First-principles data

reaction of adsorbed Ir(CH2CHCH2)3 with adsorbed O to give adsorbed Ir(CH2CHCH2)2(CH2CHCH) and adsorbed OH on Ir(111) pre-covered with 7.4 O atoms per nm², 1.61 nm² cell by RPBE//rev-vdW-DF2 (remark: the barrier may be far too high, as the path may not begin at the reactant's lowest pose; it binds differently on the clean surface; the clean surface's cell may differ in width) -> transition-state destabilisation relative to the clean surface, both energies referenced to the gas (positive = less stable) 1.52 eV
HfZrO4 in Pc, Ga on Hf's site next to W on Hf's site, polar orthorhombic phase, Hf and Zr in alternate (001) planes, charge 0, spin 1/2, about C1 symmetry, nucleus: Ga with 6 O at 1.93 to 2.25 Å, part of the defect, 3.71 Å from the atom with the most spin by DD-PBE0 on HSE06 geometries (remark: the isotropic part lacks core polarization) -> isotropic hf interaction constant a of ⁶⁹Ga -0.74 MHz, dipolar hyperfine coupling T(⁶⁹Ga) (A∥ = A_iso + 2T) 0.32 MHz
cubic platinum dialuminide (PtAl2) in Fm-3m, No. 225, cobalt diffusion via vacancies, on Al's site, paired with a vacancy of Al by PBEsol on r2SCAN geometries (remark: not checked against measurements) -> Eb(solute–vacancy), with Eb > 0 for attraction 0.35 eV
clean (010) face of beta-Ga2O3, etch step *Ga + *OH + HBr(g) → *Ga-Br + H2O(g) (HBr turning OH into H2O; once the site has reacted with 1 HBr), 1.37 nm² cell by transition-state theory on HSE06-D3(BJ)//r2SCAN+rVV10 (remark: not checked against measurements; a barrierless path may exist; the barrier may be largely the molecule's release from another site; the surface is metastable, as it has a lower form) -> log10(r/s⁻¹) for barrier crossing per vacant site from the gas at 1 Torr and 250 °C 3.7, log10(r/s⁻¹) for barrier crossing per vacant site from the gas at 1 Torr and 600 °C 3.3, log base 10 of the per-second reaction rate constant of the adsorbed species at 25 °C 3.3, log base 10 of the per-second reaction rate constant of the adsorbed species at 250 °C 7.1, log base 10 of the per-second reaction rate constant of the adsorbed species at 600 °C 9.2
Cl_1 on Mg(0001) by r2SCAN+rVV10 -> shortest distance to an Mg atom at the transition state of the lowest-barrier hop 2.45 Å, transition-state height above the clean surface's topmost atom, for the lowest-barrier hop 1.80 Å, abs(μ_spin) on the adatom (Hirshfeld, easiest-hop saddle) 0.00 μB
In-Ga-Zn oxide (amorphous, 5:1:6 metal atomic ratio), Zn atom (bonded to 4 O; 3.34 Å from the defect) at an O vacancy (charge +2; the missing O was bonded to 3 In; nearest metals In at 2.1 Å, In at 2.3 Å, In at 2.4 Å, In at 3.0 Å and In at 3.2 Å) by LAK on r2SCAN geometries (remark: such values missed their lab check; a learned potential made the glass) -> ⁶⁷Zn quadrupolar coupling constant C_Q -27.4 MHz
amorphous indium-gallium oxide (2:1 In:Ga), O atom (bonded to 2 In and 2 Ga; 3.83 Å from the defect) at an O vacancy holding one H (charge -1; as H on metal; the missing O was bonded to 1 In and 2 Ga; nearest metals In at 1.7 Å, Ga at 1.9 Å, Ga at 2.4 Å, In at 3.2 Å and Ga at 3.4 Å) by DFT-r2SCAN (remark: not checked against measurements; a learned potential made the glass; it may ionize in a larger cell; metals trap two of the electrons, and in HSE06 such forms are almost never as stable as charge +1; without the cell's charged background, about 0.2 eV higher per unit of positive charge; with the core hole its sign may differ) -> initial-state ΔBE(O 1s) vs. the O mean in the defect-free film 0.06 eV, initial-state O 1s core-level binding energy shift relative to the same atom in the defect-free structure -0.03 eV
the reaction Ru(tmm)(CO)3* → Ru(CO)3* + tmm* on Ru(10-15) precovered with 8.9 CO per nm², 1.69 nm² cell, tmm: trimethylenemethane by harmonic transition-state theory on optB88-vdW//rev-vdW-DF2 (remark: the same calculation in rev-vdW-DF2 missed its lab check on clean surfaces' barriers; an adsorbed state may be short-lived; the saddle has no imaginary mode on a rigid slab; may be too fast, as any rise to the separated fragments isn't counted) -> 200 °C forward rate constant, log10(k/s⁻¹) 6.1, 300 °C forward rate constant, log10(k/s⁻¹) 7.4, 400 °C forward rate constant, log10(k/s⁻¹) 8.3
Si2Cl6 adsorbed on OH/H2O-terminated GaN(0001), 3 OH and 1 H2O per 4 top Ga atoms, coverage 0.95 per nm², reacted: split into Si2O2H2Cl4 (with H2O2 from the surface, unbound) and 2 × Cl (on Ga), 2 Si-Cl bonds opened by r2SCAN+rVV10 (remark: not checked against measurements; the slab has an unscreened polarization field; the surface is metastable, as it has a lower form; other products may be lower) -> E_ads for reactive adsorption from the gas phase (negative if exothermic) -2.22 eV
a-InGaZnO4 cooled at a rate of 3 × 10¹² K/s, O atom (neighbours Ga at 1.88 Å (which has 4 O), Ga at 1.90 Å (5 O), In at 2.10 Å (5 O)), defect-free, quenched sample 5, 1 eV broadening, energy scale calibrated to ZnO's measured peak by r2SCAN with a full core hole (remark: not checked against measurements; a learned potential made the glass) -> cross section at the 1st of 2 maxima in the O K-edge NEXAFS spectrum 1.21 Mb, σ_abs at O K-edge peak 2 of 2 0.79 Mb
the reaction SiH2Cl2* → SiH2Cl* + Cl* on Si-terminated Mo3Si(110) precovered with 3.7 N(CH3)2 per nm², 1.35 nm² cell by RPBE//rev-vdW-DF2 (remark: not checked against measurements; the layer rearranges into a higher form than its reference, and a lower one may exist; the search may have missed a lower arrangement of the layer) -> reaction energy relative to isolated adsorbed species, without coadsorbate interactions 0.53 eV
bare bixbyite In2O3(111), recoil ejection of O from the surface, kick 25° from the outward normal at a random open azimuth to the O atom, which has 3 O-In bonds to the surface and is outermost, 1.78 nm² cell at 0 K by DFT-r2SCAN -> average O-In bond length to the surface before the kick 2.14 Å, q(O) of the kicked atom (Bader partitioning, before recoil) -1.22 e, avg. Bader charge (bonded In neighbors, pre-kick) 1.90 e
hydroxylated α-Al2O3(1-102) surface with 4.1 terminal and 4.1 bridging OH groups per nm², band of the antisymmetric deformation of CH3 bonded to Si (6 modes per cell) at the reacting site after the step O-H* + SiMe3(NMe2) → O-SiMe3* + HNMe2, 1.2 nm² cell by DFT-PBEsol (remark: such values missed their lab check in r2SCAN+rVV10; the product may have lower forms) -> harmonic freq. (intensity-weighted avg.) 1392 cm⁻¹
hydroxylated rutile SnO2(110), with 4.7 terminal OH and 4.7 bridging OH per nm², surface O atom (bonded to 2 Sn; accepting an H bond from N, accepting an H bond from O; 0.7 Å below the adsorbate-free surface's top heavy atom) beside the adsorbed product of the step (O)2Sn(NMe2)2* + H2O → (O)2Sn(NMe2)(OH)* + HNMe2 (earlier: Sn(NMe2)4 binds at O-H and loses NMe2 as HNMe2, then the grafted group loses NMe2 as HNMe2 to another O-H), coverage 0.78 per nm² by r2SCAN+rVV10 (remark: one NMe2 had taken a further hydrogen beforehand, which the equation doesn't show; the product may have lower forms) -> min. O-Sn bond distance 2.01 Å, longest O-Sn bond distance 2.05 Å, H···acceptor distance of the hydrogen bond accepted from O 1.76 Å, H···acceptor distance of the hydrogen bond accepted from N 1.73 Å
cubic nickel disilicide (NiSi2) in Fm-3m, No. 225, H bound to the Ni vacancy, H next to 2 Si by DFT-r2SCAN -> net Bader charge of hydrogen -0.68 e, V_Bader(H) 5.6 Å³
β-Si3N4(0001) functionalized with NH2 at 6.0/nm² and NH at 6.0/nm², band of the N-H stretch of hydrogen-bonded NH2 bonded to Si (one mode per cell) at the reacting site after the step N-HfCl2(NH2)* + NH3 → N-HfCl(NH2)2* + HCl (earlier: HfCl4 binds at N-H and loses Cl as HCl, then NH3 replaces the grafted group's Cl with NH2, releasing HCl), 1.5 nm² cell by rev-vdW-DF2 (remark: not checked against measurements; the product may have lower forms) -> IIR per cell (E ⊥ surface) 29 km/mol